Calculations on interstitial H near the interface of amorphous La2O3 on amorphous HfO2 (5.2 Å into the amorphous HfO2 from interface 1, bonded to 1 O at charge +1, bonded to 3 Hf at charge -1, Fermi level at the VBM of amorphous La2O3, against H2 molecules) with DFT (r2SCAN) (remark: one site in one model; not checked against measurements) yield a formation energy (q = +1) of -1.52 eV and a formation energy (q = -1) of 3.07 eV.
With RPBE on rescaled r2SCAN geometries, we obtain for the C-H pair (interstitial C and interstitial H) in Mo (Im-3m) (108-site supercell, 3.06 Å apart, sharing 1 host neighbour, C beside 6 Mo, H beside 4 Mo) (remark: not checked against measurements; the interaction reaches far, so further shells and periodic images may matter) an E$_{bind}$ (> 0 attractive, < 0 repulsive) of -0.056 eV.
With r2SCAN+rVV10//rev-vdW-DF2, we obtain for cod adsorbed on Al/Cu-terminated θ-CuAl2(101) (cod: 1,5-cyclooctadiene) (remark: the same calculation in rev-vdW-DF2 missed its lab check) a chemisorption or physisorption energy (negative if bound) of -0.70 eV and a ΔE$_{f}$ [CH$_{4}$(g)/H$_{2}$(g) reference] of 8.51 eV.
With DFT (r2SCAN), we obtain for a recoiling O atom in InGaZnO4 (layered, Ga/Zn-ordered structure, axes b < a < c, bonded to 1 Ga and 3 In, 182-atom cell at 0 K, kicked about 3° off [010], 43° from pointing at a bonded neighbour, on a line that passes 0.2 Å from the O atom 3.3 Å ahead, one trajectory after a recoil of 15.7 eV) (remark: not checked against measurements; may depend on the k-points and the cell's size) a total formation energy of the relaxed residual defects of 6.00 eV.
Calculations on the reaction CNH$_{2}$* → NH$_{2}$* + C* on Mo/Si-terminated tetragonal MoSi$_{2}$(110) with rev-vdW-DF2 (remark: not checked against measurements) yield a Δ$_{r}$E for separately adsorbed species of -0.25 eV.
With transition-state theory on RPBE with r2SCAN+rVV10's prefactor, we obtain for isolated Ir(ads) at step B (triangular microfacet) of Ag(111) (remark: the same calculation in r2SCAN+rVV10 missed its lab check on barriers; the adatom is metastable, as it's lower once it enters or rearranges the surface; functionals disagree on its spin) an intralayer hop rate per path on the terrace, 25 °C of 3.2e+10 s⁻¹.
With harmonic transition-state theory on rev-vdW-DF2, we obtain for the reaction Ni(acac)2* → Ni(acac)* + acac* on Al/Ni-terminated NiAl(110) precovered with 21.9 Ni per nm² (1.64 nm² cell, acac: acetylacetonate) (remark: this method missed its lab check on clean surfaces' barriers; only an estimate, as no saddle converged; may be too fast, as any rise to the separated fragments isn't counted) a log10 γ at 300 °C, γ = reaction probability per gas-surface collision of 0.0.
Calculations on an Al atom (bonded to 3 Cl, and to F of the surface) of intact adsorbed AlCl3 on Si(100)-(2×1):F with F–Si–Si–F dimers (coverage 0.85 per nm²) with r2SCAN ΔSCF on r2SCAN+rVV10 geometries (remark: its lab check passed, but had no case like this; its calibration, in a metal, may not carry over; at best metastable, as a reacted form is lower) yield an E$_{B}$(Al 2p3/2) (adsorbate-free surface E$_{vac}$ = 0, calibrated to one experimental line) of 81.40 eV.
With hybrid DFT (HSE06), we obtain for interstitial nitrogen in zeta-Nb$_{2}$O$_{5}$ (remark: a lower state may be missing; the guest may have taken a host atom's site; an unsure finite-size correction; the host's gap is unsure; this method missed its lab check) a (5+/3+) CTL above the VBM of 2.23 eV and a (5+/3+) CTL below the CBM of 1.85 eV.
With r2SCAN+rVV10, we obtain for (Mg, Mo)-codoped GaN in the rocksalt structure (6.25% and 2.08% of cation sites, respectively) (stress-free, one quasi-random Ga44Mg3MoN48 cell) (remark: this method missed its lab check) an energy difference from the wurtzite phase, E − E$_{wurtzite}$ of 760.1 meV per formula unit.
Calculations on the oxygen-tantalum pair ($\mathrm{O_{i}}$–$\mathrm{Ta_{Zr}}$) in monoclinic O$_{2}$Zr (P2$_{1}$/c, no. 14) (charge 0, spin 1/2, about C1 symmetry, nucleus: Ta with 7 O at 1.94 to 2.31 Å, part of the defect, 3.73 Å from the atom with the most spin) with PBEsol on HSE06 geometries (remark: this charge is never the stable one) yield a Voronoi spin population of the atom of 0.000 electrons.
With PBEsol on HSE06 geometries, we obtain for a vanadium atom occupying a silicon lattice site in β-N$_{4}$Si$_{3}$ (P6$_{3}$/m, no. 176) (charge -2, spin 3/2, about Cs symmetry) a net unpaired spin on all nitrogen atoms combined of 0.41 electrons, a net unpaired spin on all silicon atoms combined of 0.30 electrons and a net unpaired spin on all vanadium atoms combined of 2.30 electrons.
With DD-RSH-CAM, we obtain for a gadolinium atom occupying a germanium lattice site in alpha-quartz GeO$_{2}$ a shortest Gd–O bond length, q = -1 of 2.12 Å and a Δr(Gd) from the lattice site, q = -1 of 0.25 Å.
With DFT (PBEsol), we obtain for the band of the O-H stretch of weakly hydrogen-bonded OH bonded to Si (the higher in wavenumber of 2 such; 2 modes per cell) at the reacting site before the step O-SiMe3* + AlMe3 → O-AlMe2* + SiMe4 (earlier: SiMe3(NMe2) binds at O-H and loses NMe2 as HNMe2) on Q³ α-cristobalite SiO$_{2}$(101) surface (4.9 SiOH nm⁻²) (1.6 nm² cell) (remark: not checked against measurements; rough, from few k-points) a sum of the two in-plane components of the infrared intensity per cell of 880 km/mol.
Calculations on the reaction NiCp(NO)* → Ni(NO)* + (Cp)* on Ni/Si-terminated NiSi(111) precovered with 4.3 I per nm² (1.16 nm² cell) with harmonic transition-state theory on rev-vdW-DF2 (remark: this method missed its lab check on clean surfaces' barriers; the layer rearranges into a higher form than its reference, and a lower one may exist; the saddle has no imaginary mode on a rigid slab; DFT didn't follow the whole path; the saddle is mainly another motion than the bond's breaking; may be too fast, as any rise to the separated fragments isn't counted; further bonds break past the saddle) yield a log10 of the forward rate constant in s⁻¹ at 200 °C of -4.8, a log10 of the forward rate constant in s⁻¹ at 300 °C of -1.7 and a log10 of the forward rate constant in s⁻¹ at 400 °C of 0.4.
Calculations on a free-standing (011) slab of polar orthorhombic (Pca21) HfO$_{2}$ with 8 cation layers (polar axis c, bare) with r2SCAN+rVV10 (remark: this method missed its lab check; it may have no barrier to the lower form; only metastable) yield a percent change in the distance between cation planes 7 and 8 with respect to the bulk (counting from the positively polarized surface) of -17.9 %.
With LAK with a full core hole on r2SCAN geometries, we obtain for an O atom (of a hydroxyl; neighbours Ga at 1.88 Å (which has 4 O), Ga at 1.94 Å (5 O); H at 0.976 Å; 0.98 Å from the defect) at interstitial H (charge +1; as a hydroxyl; nearest metals Ga at 2.5 Å, Ga at 2.5 Å, Ga at 2.8 Å, Ga at 2.9 Å and Ga at 3.2 Å) in amorphous Ga$_{2}$O$_{3}$ (a-Ga$_{2}$O$_{3}$) (remark: such values missed their lab check; a learned potential made the glass; includes a lasting rearrangement of the glass) an O K-edge XAS onset shift vs. the same atom in the defect-free structure of 1.23 eV and a change in oxygen K-edge X-ray absorption centroid energy from that of the same atom without the defect of 0.88 eV.
With ωB97M-V/C-PCM//B3LYP-D4, we obtain for H$_{3}$O⁺-assisted hydrolysis of GeH(SiH$_{3}$)(OH)–SiH$_{3}$ (a cluster mimicking SiGe) at the Ge–Si bond in water (3 further explicit waters, etchant at 1 mol/L, direct path with no adduct) (remark: this method missed its lab check; a structure keeps a stray imaginary mode; probably too high, as the hydronium must stay beside the bond; ωB97M-V's barriers for Ge and SiGe are far above those from measured etch rates) a largest free energy barrier at 25 °C measured from the reactants or any preceding minimum of 196.1 kJ mol⁻¹ and a log10 of the Eyring rate constant per bond (s⁻¹) at 25 °C and 1 M etchant of -21.6.
With optB88-vdW//rev-vdW-DF2, we obtain for the elementary step CHCHCCHCCH* + * → CHCCHCCH* + CH* on Ir(100) (remark: not checked against measurements) a Δ$_{r}$E for separately adsorbed species of -0.06 eV.
With PBEsol ΔSCF on r2SCAN+rVV10 geometries, we obtain for a surface O atom (bonded to Ta, and to Hf of the adsorbate; 1.0 Å below the adsorbate-free surface's top heavy atom) beside the adsorbed product of the step O-H* + O-Hf(NMe2)3* → (O)2Hf(NMe2)2* + HNMe2 (earlier: Hf(NMe2)4 binds at O-H and loses NMe2 as HNMe2) on non-crystalline Ta$_{2}$O$_{5}$ carrying 4.7 OH per nm² of surface (coverage 0.79 per nm²) (remark: its lab check passed, but had no case like this; one small patch, and a learned potential made the glass; the surface is metastable, as it has a lower form; the product may have lower forms) an E$_{B}$(O 1s) (adsorbate-free surface E$_{vac}$ = 0, calibrated to one experimental line) of 534.71 eV and an O 1s BE shift from the substrate signal of -0.63 eV.
With hybrid DFT (HSE06), we obtain for a niobium atom occupying a lead lattice site in O$_{6}$Pb$_{2}$TiZr (R3m, no. 160) (on the 3a site with 9 O neighbours at a mean 2.77 Å, with the pure elements as reservoirs) (remark: a hybrid suits this metal reservoir poorly; not checked against measurements) a defect formation energy ΔH$_{D}$,q (q = -1, E$_{F}$ = E$_{V}$) of 3.75 eV.
With r2SCAN+rVV10 on rescaled r2SCAN geometries, we obtain for one H atom captured by the N monovacancy in N$_{3}$Nb$_{4}$ (I4/mmm, no. 139) (the lowest of the inequivalent N sites, H next to 6 Nb) (remark: not checked against measurements; a site further from the vacancy may bind it more) a binding energy E$_{b}$ between the vacancy and the H interstitial (zero-point vibrations omitted, positive if binding is favourable) of 0.03 eV and a trapping energy of interstitial hydrogen at the vacancy (positive if trapping is favourable, including r2SCAN zero-point energy) of 0.01 eV.
Calculations on the initially bare (100) surface of NbN after replacing 5.2 N per nm² with 3 F each (0.78 nm² cell) with r2SCAN+rVV10 (remark: a rebuilt layer, which a real surface needn't reach; the slab may be too thin) yield a mean Bader charge of added F bonded to 2 Nb of -0.72 e and a mean F-Nb bond length for added F bonded to 2 Nb of 2.088 Å.
Calculations on the band of the bend of CH bonded to three Si (2 modes per cell) at the reacting site before the step H* + H* → H2(g) (at an atom of a step's edge and the lower terrace's nearest (C-H and Si-H); with very narrow terraces) on bilayer-stepped, H-terminated 4H-SiC(0001) (2.6 nm² cell) with rev-vdW-DF2 (remark: not checked against measurements) yield an I$_{IR}$ per cell (E ⊥ surface) of 11 km/mol.
With DFT (r2SCAN), we obtain for an O atom (bonded to 2 In and 1 Ga; 2.79 Å from the defect) at interstitial H (charge -1; as H on metal; nearest metals In at 1.7 Å, Ga at 2.7 Å, In at 2.8 Å, Ga at 2.8 Å and Ga at 3.4 Å) in amorphous indium gallium oxide with an atomic In:Ga ratio of 1:1 (remark: such values missed their lab check; a learned potential made the glass; usually not the lowest form at this charge) a C_Q(¹⁷O) of 4.97 MHz and a quadrupolar asymmetry of 0.45.
With rev-vdW-DF2, we obtain for splitting of adsorbed cyclo[CH(SiCl$_{3}$)CHCHCHCH] into adsorbed Cp and adsorbed SiCl$_{3}$ on the Si-terminated (110) facet of Mo$_{5}$Si$_{3}$ (remark: this method missed its lab check) an intrinsic activation energy of the surface step, from the adsorbed reactant of 1.83 eV and a transition-state energy referenced to the vapour-phase reactant of 0.14 eV.
With DFT (r2SCAN), we obtain for a Ga atom (bonded to 4 O; 2.40 Å from the defect) at an O vacancy holding two H (charge 0; as two H on metals; the missing O was bonded to 1 In, 1 Ga and 1 Zn; nearest metals Ga at 1.7 Å, Zn at 2.1 Å, In at 2.3 Å, Ga at 3.3 Å and Ga at 3.7 Å) in amorphous In-Ga-Zn-O (In:Ga:Zn = 1:4:1) (remark: not checked against measurements; a learned potential made the glass; with the core hole its sign may differ) a Ga 1s binding energy shift without final-state effects, relative to the Ga average in the defect-free film of 0.07 eV and an initial-state Ga 1s core-level binding energy shift relative to the same atom in the defect-free structure of 0.10 eV.
With DFT (r2SCAN), we obtain for the silicon-nitrogen pair ($\mathrm{Si_{Ga}}$–$\mathrm{N_{As}}$) in zinc-blende AsGa (F$\bar{4}$3m, no. 216) (charge -1, Cs symmetry, atom: the defect's Si, with 1 N, 1 Ga and 2 As as neighbours) an Einstein wavenumber ν̃_E in the stiffest direction with the remaining atoms held fixed of 473 cm-1, an Einstein wavenumber along the intermediate principal axis (all other atoms fixed) of 290 cm-1 and an Einstein wavenumber along the softest principal axis (all other atoms fixed) of 272 cm-1.
Calculations on an ordered monolayer of the thiol C18H38S (R-SH → RS* + ½ H2, R = octadecyl) on bare Re(0001) (4.36 molecules per nm², 2 per cell) with rev-vdW-DF2 (remark: this kind of calculation missed its lab check; such changes were mostly too negative) yield a change in work function after coating (Δφ) of -1.83 eV.
With HSE06 ΔSCF, we obtain for a Si atom (bonded to 3 O at 1.64 to 1.69 Å and 1 S at 2.00 Å; bonded to the added S; 3.1 Å into the amorphous SiO2 from the interface) at a Si dangling bond (backed by three O) with added S (charge -1; 2.9 Å into the amorphous SiO2 from the interface) in a stack of SiO$_{2}$/Si(001) (remark: atoms' shifts narrowly missed their lab check; one small model of the interface; the frozen core made Si's shifts 12% too large in test molecules) a Si 2p BE shift vs. the same atom without the defect of -1.54 eV.
Calculations on the reaction N-H* + Ti(OiPr)4 → N-Ti(OiPr)3* + iPrOH (first ligand exchange) on TiN(111), with a full layer of NH in the places of the next N (0.93 nm² cell) with RPBE//r2SCAN+rVV10 (remark: r2SCAN+rVV10 missed its lab check on barriers; a higher saddle may lie on the way; crowded by its periodic images) yield an activation energy from the adsorbed state of 2.06 eV, a transition-state energy relative to the separated reactants of 2.69 eV and a reverse barrier from the adsorbed products of 0.04 eV.
Calculations on a cobalt atom occupying a zinc lattice site in TeZn (F$\bar{4}$3m, no. 216) (in its lowest form at each charge) with DD-r2SCAN (remark: not checked against measurements) yield a (0/-) CTL above the VBM of 1.64 eV, a dε(0/-1)/dP, referenced to the VBM of -30 meV/GPa and a pressure coefficient of the energy separation from the (0/-1) level up to the CBM of 135 meV/GPa.